First-principles data

[r2SCAN+rVV10] β-Mg2Si(111)/monoclinic As2Te3(001) stack: ideal work of separation = 0.67 J m⁻², d_min (film–substrate) = 2.38 Å, interfacial dipole energy = -1.44 eV
[r2SCAN+rVV10] pyrite-type PdSb2(110)/cubic TbHg(110) stack: ideal work of separation = 2.46 J m⁻², d_min (film–substrate) = 2.88 Å, work function of PdSb2 minus that of TbHg = 0.79 eV
[r2SCAN+rVV10] hexagonal Ru(0001)/orthorhombic Sb2Se3(100) stack (remark: this method failed a lab check: work of separation): ideal work of separation = 2.21 J m⁻²
[r2SCAN+rVV10] I4/mcm CuAl2(110) on P-3m1 SrMg2Bi2(0001) (remark: this method failed a lab check: work of separation): ideal work of separation = 1.43 J m⁻²
[r2SCAN+rVV10] Pnna GeAsSe(001) on I4/mmm Ca4Sb2O(001): ideal work of separation = 0.41 J m⁻², d_min (film–substrate) = 3.21 Å, interfacial dipole energy = 0.38 eV
[r2SCAN+rVV10] Pnma LaGaO3(110) on P63/mmc MoSe2(0001): ideal work of separation = 0.36 J m⁻², d_min (film–substrate) = 3.13 Å, interfacial dipole energy = -0.11 eV
[r2SCAN+rVV10] orthorhombic GdAlO3(100)/β-K2SO4(010) stack: ideal work of separation = 0.85 J m⁻², d_min (film–substrate) = 1.99 Å, interfacial dipole energy = 1.33 eV
[r2SCAN+rVV10] HfO2(010) [Pbca]/rhombohedral MgTiO3(01-12) stack: ideal work of separation = 2.83 J m⁻², d_min (film–substrate) = 1.79 Å, interfacial dipole energy = 1.67 eV
[r2SCAN+rVV10] cubic YP(100)/tetragonal Ga2AsP(001) [zincblende (100)] stack (remark: this method failed a lab check: work of separation): ideal work of separation = 1.28 J m⁻²
[r2SCAN+rVV10] film of AgMg(110) on MnP-structured NiGe(210): ideal work of separation = 2.08 J m⁻², adhesion work (no more than twice the surface energy of the metal) = 2.08 J m⁻², equilibrium contact angle = 24 deg, metal–substrate distance = 1.70 Å
[r2SCAN+rVV10] Fm-3m Pd(100) on I-42d MgSiAs2(110) (remark: this method failed a lab check: work of separation): ideal work of separation = 3.12 J m⁻²
[r2SCAN+rVV10] orthorhombic BaPdS2(010)/tetragonal ZnF2(101) stack: ideal work of separation = 0.62 J m⁻², d_min (film–substrate) = 2.41 Å, interfacial dipole energy = -1.75 eV